First-principles data

Ge4 S1 Se2 Te1 [Pm, No. 6] was studied in LDA, where its hole eff. mass (directional harmonic avg.) equals 0.516 m_e.
Within rev-vdW-DF2, Ca1 O2 Sn1 [P4mm, No. 99] is found to have a minimum optical phonon frequency ω$_{min}$ at the Γ point (imaginary modes negative) of 160.0 cm⁻¹.
O8 Si1 Sn2 Ti1 [Cmm2, No. 35] was studied in r²SCAN, where its calculated minimum direct band gap equals 2.482 eV.
Al3 Cu1 [P6$_3$/mmc, No. 194] was studied in PET-OMAD-S (machine-learned potential), where its E$_{form}$ equals 0.04 eV atom⁻¹.
Ca2PbH6 [P-3m1] was studied in GGA-PBE, where its K$_0$ equals 38 GPa.
CSi7 [Cm] was studied in AM05 (remark: doubtful: it includes the strain energy of another functional's geometry), where its E$_{form}$ equals 0.20 eV atom⁻¹.
Within GGA-PBEsol, Ge2 Sb1 Sc1 Te2 [P4mm, No. 99] (+1% equibiaxial strain in (001)) is found to have an ε$_{zz}$ (z normal to the (001) plane) of -0.862 %.
Mg1 O1 S1 Sr1 [R3m, No. 160] (external pressure of 8 GPa) was studied in GGA-PBE, where its a-axis length equals 3.589 angstrom, its lattice constant c equals 17.64 angstrom, its density equals 4.050 g/cm^3, its nearest-neighbor distance averaged over all atoms equals 2.438 angstrom, its shortest center-to-vertex distance in the Sr coordination polyhedron equals 2.469 angstrom and its d$_{max}$ from Sr to its first coordination shell equals 2.469 angstrom.